First-principles data

crystal, functional, remark, "adsorption energy, with more negative values meaning stronger binding [eV]", "ΔE_form (ref. BH3(g), H2O(g), CH4(g), H2(g)) [eV]"
BH2OC(CH3)(CHC(CH3)(O))(ads) on Ni(111), RPBE//rev-vdW-DF2, the same calculation in rev-vdW-DF2 missed its lab check, 0.74, 5.38